the Al-terminated θ-CuAl2(001) slab with one Sc-for-Al substitution in its top atomic layer was studied in rev-vdW-DF2 (remark: run without spin, though it may be magnetic), where its Sc height above the topmost atoms of the clean surface equals 0.17 angstrom, its Sc off-centering distance equals 0.44 angstrom, its r(Sc–nearest Cu) equals 2.70 angstrom, its r(Sc–nearest Al) equals 2.88 angstrom, its q_Bader(Sc) equals 1.24 e and its maximum displacement of the host atoms equals 0.77 angstrom.